DFT-r2SCAN run on perovskite Sc3AlN finished: ρ = 3.42 g/cm^3, energy above the lowest-energy combination of other phases = -81 meV per atom, cohesive energy Ec = 5.29 eV atom⁻¹, total DOS at the Fermi energy = 0.48 per eV per atom
DFT-r2SCAN run on Cr1 Er1 O4 (#141) finished: ρ = 6.12 g/cm^3, energy above the lowest-energy combination of other phases = -18 meV per atom
DFT-r2SCAN run on O8 Si2 V3 (#64) finished: ρ = 4.30 g/cm^3, energy above the lowest-energy combination of other phases = 15 meV per atom, cohesive energy Ec = 6.30 eV atom⁻¹
DFT-r2SCAN run on Cu5 K2 Te5 (#63) finished: ρ = 5.53 g/cm^3, energy above the lowest-energy combination of other phases = -3 meV per atom, cohesive energy Ec = 3.15 eV atom⁻¹, total DOS at the Fermi energy = 0.19 per eV per atom
DFT-r2SCAN run on ZrTa3N6 (P21/m) finished: ρ = 10.88 g/cm^3, energy above the lowest-energy combination of other phases = 27 meV per atom, cohesive energy Ec = 7.21 eV atom⁻¹, total DOS at the Fermi energy = 0.17 per eV per atom
DFT-r2SCAN run on CaC2-type barium peroxide finished: ρ = 5.65 g/cm^3, energy above the lowest-energy combination of other phases = -188 meV per atom, cohesive energy Ec = 4.66 eV atom⁻¹; vs expt.: density = 5.43 g/cm³ (tetragonal)
DFT-r2SCAN run on Sc6MnAs2 (P-62m) finished: ρ = 4.27 g/cm^3, energy above the lowest-energy combination of other phases = -20 meV per atom, cohesive energy Ec = 4.46 eV atom⁻¹, total DOS at the Fermi energy = 0.42 per eV per atom
DFT-r2SCAN run on NaNbO3 (R3c) finished: ρ = 4.55 g/cm^3, energy above the lowest-energy combination of other phases = -51 meV per atom, cohesive energy Ec = 5.95 eV atom⁻¹; vs expt.: NaNbO3 (orthorhombic, Pbcm): density = 4.55 g/cm³
DFT-r2SCAN run on Ni1 Pd1 Sn2 (#164) finished: ρ = 9.02 g/cm^3, energy above the lowest-energy combination of other phases = 13 meV per atom, cohesive energy Ec = 4.16 eV atom⁻¹, total DOS at the Fermi energy = 0.46 per eV per atom
DFT-r2SCAN run on ordered TbTe0.5S0.5 (#160) finished: ρ = 7.90 g/cm^3, energy above the lowest-energy combination of other phases = -15 meV per atom, total DOS at the Fermi energy = 0.08 per eV per atom
DFT-r2SCAN run on B3 In1 O9 Sr3 (#148) finished: ρ = 4.67 g/cm^3, energy above the lowest-energy combination of other phases = -17 meV per atom, cohesive energy Ec = 6.11 eV atom⁻¹
DFT-r2SCAN run on Pb1 Th1 (#225) finished: ρ = 10.71 g/cm^3, cohesive energy Ec = 4.86 eV atom⁻¹, total DOS at the Fermi energy = 0.241 per eV per atom; vs expt.: Pb1 Th1 (tetragonal, related to α-ThSi2, I41/amd): density = 12.51 g/cm³ (X-ray density, X-ray powder diffraction)
DFT-r2SCAN run on La1 Mn2 P2 (#139) finished: ρ = 5.57 g/cm^3, energy above the lowest-energy combination of other phases = 9 meV per atom, cohesive energy Ec = 4.48 eV atom⁻¹, total DOS at the Fermi energy = 0.45 per eV per atom
r2SCAN+rVV10 run on O8 Sr6 Zr1 (#225) finished: ρ = 4.79 g/cm^3, energy above the lowest-energy combination of other phases = 30 meV per atom, cohesive energy Ec = 5.91 eV atom⁻¹
DFT-r2SCAN run on Ba2 O3 Rb2 (#12) finished: ρ = 4.53 g/cm^3, energy above the lowest-energy combination of other phases = 29 meV per atom, cohesive energy Ec = 4.02 eV atom⁻¹
DFT-r2SCAN run on NaBaCoH6 (F-43m) finished: ρ = 3.45 g/cm^3, energy above the lowest-energy combination of other phases = -25 meV per atom, cohesive energy Ec = 2.88 eV atom⁻¹
r2SCAN+rVV10 run on ordered Mg0.5Hg0.5GeAs2 (#82) finished: ρ = 5.64 g/cm^3, energy above the lowest-energy combination of other phases = 33 meV per atom, cohesive energy Ec = 3.03 eV atom⁻¹
r2SCAN+rVV10 run on ordered Rb0.6Li0.4I (#44) finished: ρ = 4.02 g/cm^3, energy above the lowest-energy combination of other phases = 17 meV per atom, cohesive energy Ec = 2.87 eV atom⁻¹
DFT-r2SCAN run on Li3OCl (Pm-3m) finished: ρ = 2.10 g/cm^3, energy above the lowest-energy combination of other phases = 25 meV per atom, cohesive energy Ec = 3.77 eV atom⁻¹
DFT-r2SCAN run on As1 C1 Cr3 (#63) finished: ρ = 6.41 g/cm^3, energy above the lowest-energy combination of other phases = 57 meV per atom, cohesive energy Ec = 4.30 eV atom⁻¹, total DOS at the Fermi energy = 0.31 per eV per atom
DFT-r2SCAN run on Ga3 Mn2 (#139) finished: ρ = 7.29 g/cm^3, energy above the lowest-energy combination of other phases = 89 meV per atom, cohesive energy Ec = 3.11 eV atom⁻¹, total DOS at the Fermi energy = 0.29 per eV per atom
r2SCAN+rVV10 run on MgSO4·H2O (C2/c) finished: ρ = 2.64 g/cm^3, energy above the lowest-energy combination of other phases = -26 meV per atom, cohesive energy Ec = 4.49 eV atom⁻¹; vs expt.: density = 2.57 g/cm³ (monoclinic, 298 K)
DFT-r2SCAN run on scheelite-type BaWO4 (I41/a) finished: ρ = 6.33 g/cm^3, energy above the lowest-energy combination of other phases = -88 meV per atom, cohesive energy Ec = 6.42 eV atom⁻¹; vs expt.: density = 6.35 g/cm³ (tetragonal)
r2SCAN+rVV10 run on Ge3 P4 (#215) finished: ρ = 4.03 g/cm^3, energy above the lowest-energy combination of other phases = 35 meV per atom, cohesive energy Ec = 3.75 eV atom⁻¹